Computed values

tetragonal ScNiCuSi2 in I-4m2 by r²SCAN (remark: metallic, and in good metals electrons carry most of the heat) → bulk over shear modulus 2.05, longitudinal sound speed 6.74 km/s, transverse sound speed 3.66 km/s, mean sound speed 4.09 km/s, Debye temperature 504 K, minimum lattice thermal conductivity 1.3 W/(m K)
monoclinic La2Y3Pt2 in C2/m by r²SCAN (remark: metallic, and in good metals electrons carry most of the heat) → bulk over shear modulus 2.05, longitudinal sound speed 3.24 km/s, transverse sound speed 1.76 km/s, mean sound speed 1.96 km/s, Debye temperature 191 K, minimum lattice thermal conductivity 0.40 W/(m K)
tetragonal Sc5Al2Sb in I4/mcm by r²SCAN (remark: metallic, and in good metals electrons carry most of the heat) → bulk over shear modulus 1.54, longitudinal sound speed 5.96 km/s, transverse sound speed 3.51 km/s, mean sound speed 3.89 km/s, Debye temperature 415 K, minimum lattice thermal conductivity 0.93 W/(m K)
orthorhombic LaY2Si4 in Immm by r²SCAN (remark: metallic, and in good metals electrons carry most of the heat) → bulk over shear modulus 1.43, longitudinal sound speed 6.16 km/s, transverse sound speed 3.70 km/s, mean sound speed 4.09 km/s, Debye temperature 437 K, minimum lattice thermal conductivity 0.97 W/(m K)
BaCaGe in Pnma by r²SCAN → bulk over shear modulus 1.64, longitudinal sound speed 3.76 km/s, transverse sound speed 2.18 km/s, mean sound speed 2.42 km/s, Debye temperature 224 K, minimum lattice thermal conductivity 0.44 W/(m K)
tetragonal MgCdSe2 in P-4m2 by r²SCAN+rVV10 → bulk over shear modulus 3.33, longitudinal sound speed 4.03 km/s, transverse sound speed 1.86 km/s, mean sound speed 2.10 km/s, Debye temperature 208 K, minimum lattice thermal conductivity 0.48 W/(m K)
cubic ZnMo2O4 in Fd-3m by r²SCAN+U → bulk over shear modulus 4.05, longitudinal sound speed 5.96 km/s, transverse sound speed 2.57 km/s, mean sound speed 2.90 km/s, Debye temperature 378 K, minimum lattice thermal conductivity 1.2 W/(m K)
orthorhombic W2CrAl in Immm by r²SCAN (remark: metallic, and in good metals electrons carry most of the heat) → bulk over shear modulus 1.65, longitudinal sound speed 5.57 km/s, transverse sound speed 3.23 km/s, mean sound speed 3.58 km/s, Debye temperature 435 K, minimum lattice thermal conductivity 1.1 W/(m K)
orthorhombic CeRuB2 in Pnma by r²SCAN (remark: metallic, and in good metals electrons carry most of the heat) → bulk over shear modulus 2.08, longitudinal sound speed 6.05 km/s, transverse sound speed 3.28 km/s, mean sound speed 3.66 km/s, Debye temperature 465 K, minimum lattice thermal conductivity 1.3 W/(m K)
orthorhombic GeS in Pnma by r²SCAN+rVV10 → bulk over shear modulus 1.31, longitudinal sound speed 3.89 km/s, transverse sound speed 2.39 km/s, mean sound speed 2.64 km/s, Debye temperature 284 K, minimum lattice thermal conductivity 0.63 W/(m K)
orthorhombic V2Rh3Pd in Cmmm by r²SCAN (remark: metallic, and in good metals electrons carry most of the heat) → bulk over shear modulus 2.05, longitudinal sound speed 6.18 km/s, transverse sound speed 3.36 km/s, mean sound speed 3.74 km/s, Debye temperature 466 K, minimum lattice thermal conductivity 1.3 W/(m K)
tetragonal Cu2MoSe4 in I-42m by r²SCAN+rVV10 → bulk over shear modulus 1.52, longitudinal sound speed 3.20 km/s, transverse sound speed 1.89 km/s, mean sound speed 2.10 km/s, Debye temperature 219 K, minimum lattice thermal conductivity 0.48 W/(m K)
cubic Ca6LaTe8 in Fm-3m by r²SCAN+rVV10 (remark: metallic, and in good metals electrons carry most of the heat) → bulk over shear modulus 2.06, longitudinal sound speed 3.57 km/s, transverse sound speed 1.94 km/s, mean sound speed 2.17 km/s, Debye temperature 199 K, minimum lattice thermal conductivity 0.40 W/(m K)
cubic MnCoNiAl in F-43m by r²SCAN (remark: metallic, and in good metals electrons carry most of the heat) → bulk over shear modulus 1.63, longitudinal sound speed 6.86 km/s, transverse sound speed 3.99 km/s, mean sound speed 4.42 km/s, Debye temperature 579 K, minimum lattice thermal conductivity 1.6 W/(m K)
Gd7Ti8O26 in P1 by r²SCAN+U → bulk over shear modulus 1.88, longitudinal sound speed 6.06 km/s, transverse sound speed 3.38 km/s, mean sound speed 3.77 km/s, Debye temperature 476 K, minimum lattice thermal conductivity 1.3 W/(m K)
Sc5PtIn4 in P4/mmm by r²SCAN (remark: metallic, and in good metals electrons carry most of the heat) → bulk over shear modulus 2.15, longitudinal sound speed 4.33 km/s, transverse sound speed 2.32 km/s, mean sound speed 2.59 km/s, Debye temperature 277 K, minimum lattice thermal conductivity 0.65 W/(m K)